Computed values

Q: What does r²SCAN+D3(BJ)-ATM give for Zr3V2C5 (C2/m, no. 12)?
A: The average DOS within approximately ±0.4 eV of the Fermi level is 0.392 states/eV per atom.

Task: estimate the r²SCAN result for the (010) surface of OsBiSe (P21/c) (12.8 Å film).
Answer: specific surface energy 0.98 J/m^2

Q: What does r²SCAN+D3(BJ) give for neutral antisite selenium on the mercury sublattice (Se(Hg)) (site 3 of 3) in Cd2Hg3ZnSe6 (P3m1, no. 156) (simulation box of 36 atoms)?
A: The calculated maximum gap around the Fermi energy is 0.449 eV and the calculated energy gap between occupied and unoccupied states is 0.449 eV.

Task: estimate the HSE result for the Sc3FeIn3Ge2 (10-10) surface (P-62m, no. 189) (18.3 Å thick).
Answer: calculated band gap Eg 0.00 eV

Task: estimate the HSE result for ordered Ta0.25Nb0.75B (Pm-3m, no. 221).
Answer: E_f -0.75 eV per atom

Q: What does GGA-PBEsol give for AuCu2SiS4 (I-42m) (remark: doubtful: the average over energy may be far from the value at the Fermi level itself, and can even change the other way)?
A: The average DOS within approximately ±0.4 eV of the Fermi level is 0.485 states/eV per atom.

Q: What does SevenNet-l3i5 (machine-learned potential) give for the Ir3Si (101) surface (I4/mcm, no. 140) (4.4 Å thick)?
A: The specific surface energy is 2.09 J/m^2.

Task: estimate the HSE result for neutral antisite zinc on the cobalt sublattice (Zn(Co)) in RhCoZnAl (F-43m, no. 216) (simulation box of 32 atoms).
Answer: average DOS within approximately ±0.4 eV of the Fermi level 0.236 states/eV per atom